gas-phase proton-transfer reaction Nb(CH3)3Cl2 + HCOOH → Nb(HCOO)(CH3)2Cl2 + CH4 by ωB97M-V//ωB97X-D3(BJ) => Eckart transmission coefficient for the highest-energy transition state at 100 °C 1.6, Eckart transmission coefficient for the highest-energy transition state at 200 °C 1.3, Eckart transmission coefficient for the highest-energy transition state at 300 °C 1.2, Eckart transmission coefficient for the highest-energy transition state at 400 °C 1.2
gas-phase protolysis SiF(CH3)2(N(CH3)2) + HF → SiF2(CH3)(N(CH3)2) + CH4 by ωB97M-V//ωB97X-D3(BJ) => Eckart transmission coefficient for the highest-energy transition state at 100 °C 1.7, Eckart transmission coefficient for the highest-energy transition state at 200 °C 1.4, Eckart transmission coefficient for the highest-energy transition state at 300 °C 1.2, Eckart transmission coefficient for the highest-energy transition state at 400 °C 1.2
gas-phase silylation Ir(acac)(CO)2 + Si2Cl6 → Ir(SiCl3)(CO)2 + SiCl3OC(CH3)(CHC(CH3)(O)), acac: acetylacetonate by ωB97M-V//ωB97X-D3(BJ) => Eckart transmission coefficient for the highest-energy transition state at 100 °C 1, Eckart transmission coefficient for the highest-energy transition state at 200 °C 1, Eckart transmission coefficient for the highest-energy transition state at 300 °C 1, Eckart transmission coefficient for the highest-energy transition state at 400 °C 1
gas-phase proton-transfer reaction SiCl(CH3)(NH2)2 + NH3 → SiCl(NH2)3 + CH4 by ωB97M-V//ωB97X-D3(BJ) => Eckart transmission coefficient for the highest-energy transition state at 100 °C 6.5, Eckart transmission coefficient for the highest-energy transition state at 200 °C 2.7, Eckart transmission coefficient for the highest-energy transition state at 300 °C 1.9, Eckart transmission coefficient for the highest-energy transition state at 400 °C 1.6
the gas-phase protolysis MoBr4 + H2O2 → Mo(OOH)Br3 + HBr by ωB97M-V//ωB97X-D3(BJ) => Eckart transmission coefficient for the highest-energy transition state at 100 °C 1.4, Eckart transmission coefficient for the highest-energy transition state at 200 °C 1.3, Eckart transmission coefficient for the highest-energy transition state at 300 °C 1.2, Eckart transmission coefficient for the highest-energy transition state at 400 °C 1.1
gas-phase proton-transfer reaction TiCl4 + HBr → TiBrCl3 + HCl by ωB97M-V//ωB97X-D3(BJ) => Eckart transmission coefficient for the highest-energy transition state at 100 °C 1.2, Eckart transmission coefficient for the highest-energy transition state at 200 °C 1.1, Eckart transmission coefficient for the highest-energy transition state at 300 °C 1.1, Eckart transmission coefficient for the highest-energy transition state at 400 °C 1
gas-phase proton-transfer reaction NbF5 + CH3CH2OH → Nb(CH3CH2O)F4 + HF by ωB97M-V//ωB97X-D3(BJ) => Eckart transmission coefficient for the highest-energy transition state at 100 °C 1, Eckart transmission coefficient for the highest-energy transition state at 200 °C 1, Eckart transmission coefficient for the highest-energy transition state at 300 °C 1, Eckart transmission coefficient for the highest-energy transition state at 400 °C 1
the gas-phase protolysis Ti(OH)2I2 + H2O → Ti(OH)3I + HI by ωB97M-V//ωB97X-D3(BJ) => Eckart transmission coefficient for the highest-energy transition state at 100 °C 1.5, Eckart transmission coefficient for the highest-energy transition state at 200 °C 1.3, Eckart transmission coefficient for the highest-energy transition state at 300 °C 1.2, Eckart transmission coefficient for the highest-energy transition state at 400 °C 1.1
the gas-phase insertion CuI + SiF2 → Cu(SiF2I) by ωB97M-V//ωB97X-D3(BJ) => Eckart transmission coefficient for the highest-energy transition state at 100 °C 1, Eckart transmission coefficient for the highest-energy transition state at 200 °C 1, Eckart transmission coefficient for the highest-energy transition state at 300 °C 1, Eckart transmission coefficient for the highest-energy transition state at 400 °C 1
gas-phase proton-transfer reaction SiHCl2CH3 + HCl → SiHCl3 + CH4 by ωB97M-V//ωB97X-D3(BJ) => Eckart transmission coefficient for the highest-energy transition state at 100 °C 1.3, Eckart transmission coefficient for the highest-energy transition state at 200 °C 1.1, Eckart transmission coefficient for the highest-energy transition state at 300 °C 1.1, Eckart transmission coefficient for the highest-energy transition state at 400 °C 1.1
gas-phase abstraction MoH2Cp2 + F → MoHCp2 + HF by ωB97M-V//ωB97X-D3(BJ) => Eckart transmission coefficient for the highest-energy transition state at 100 °C 1, Eckart transmission coefficient for the highest-energy transition state at 200 °C 1, Eckart transmission coefficient for the highest-energy transition state at 300 °C 1, Eckart transmission coefficient for the highest-energy transition state at 400 °C 1
gas-phase proton-transfer reaction Ga(CH3)3 + HBr → Ga(CH3)2Br + CH4 by ωB97M-V//ωB97X-D3(BJ) => Eckart transmission coefficient for the highest-energy transition state at 100 °C 1.4, Eckart transmission coefficient for the highest-energy transition state at 200 °C 1.2, Eckart transmission coefficient for the highest-energy transition state at 300 °C 1.2, Eckart transmission coefficient for the highest-energy transition state at 400 °C 1.1
reaction MoOF4 + (CH3)3CNH2 → MoO((CH3)3CNH)F3 + HF in the gas phase by ωB97M-V//ωB97X-D3(BJ) => Eckart transmission coefficient for the highest-energy transition state at 100 °C 1, Eckart transmission coefficient for the highest-energy transition state at 200 °C 1, Eckart transmission coefficient for the highest-energy transition state at 300 °C 1, Eckart transmission coefficient for the highest-energy transition state at 400 °C 1
gas-phase silylation reaction SnCl2 + Si2Cl6 → Sn(SiCl3)Cl + SiCl4 by ωB97M-V//ωB97X-D3(BJ) => Eckart transmission coefficient for the highest-energy transition state at 100 °C 1, Eckart transmission coefficient for the highest-energy transition state at 200 °C 1, Eckart transmission coefficient for the highest-energy transition state at 300 °C 1, Eckart transmission coefficient for the highest-energy transition state at 400 °C 1
metathesis reaction MoOCl4 + Ga(CH3)3 → MoO(CH3)Cl3 + Ga(CH3)2Cl in the gas phase by ωB97M-V//ωB97X-D3(BJ) => Eckart transmission coefficient for the highest-energy transition state at 100 °C 1, Eckart transmission coefficient for the highest-energy transition state at 200 °C 1, Eckart transmission coefficient for the highest-energy transition state at 300 °C 1, Eckart transmission coefficient for the highest-energy transition state at 400 °C 1
gas-phase oxidative addition NbCp(CO)3 + SiH2Cl2 → Nb(SiH2Cl)CpCl(CO)3 by ωB97M-V//ωB97X-D3(BJ) => Eckart transmission coefficient for the highest-energy transition state at 100 °C 1, Eckart transmission coefficient for the highest-energy transition state at 200 °C 1, Eckart transmission coefficient for the highest-energy transition state at 300 °C 1, Eckart transmission coefficient for the highest-energy transition state at 400 °C 1
metathesis reaction RuOF4 + SiH2Cl2 → RuH(O)F3 + SiHCl2F in the gas phase by ωB97M-V//ωB97X-D3(BJ) => Eckart transmission coefficient for the highest-energy transition state at 100 °C 1, Eckart transmission coefficient for the highest-energy transition state at 200 °C 1, Eckart transmission coefficient for the highest-energy transition state at 300 °C 1, Eckart transmission coefficient for the highest-energy transition state at 400 °C 1
the gas-phase abstraction TaF5 + GeH3 → TaF4 + GeH3F by ωB97M-V//ωB97X-D3(BJ) => Eckart transmission coefficient for the highest-energy transition state at 100 °C 1, Eckart transmission coefficient for the highest-energy transition state at 200 °C 1, Eckart transmission coefficient for the highest-energy transition state at 300 °C 1, Eckart transmission coefficient for the highest-energy transition state at 400 °C 1